* a free-standing (110) film of 8 cation layers cut from polar orthorhombic (Pca21) ZrO2, polar axis c, with 2 H2O taken up on each face per 37 Å² cell: r2SCAN+rVV10 (remark: not checked against measurements) in-plane surface stress τ in the direction of the 5.08 Å cell vector (positive in tension) -1.11 N/m, surface stress σs perpendicular to the 5.08 Å cell vector (negative if compressive) -0.93 N/m, absolute off-diagonal component of the surface stress tensor, with one axis along the 5.08 Å cell edge 0.00 N/m